DFT results

Compound	Symmetry	Functional	net magnetization [μ_B/atom]
BiIrMg	F-43m	r²SCAN	0.00
Bi-IV	Cmce	r2SCAN+rVV10	0.00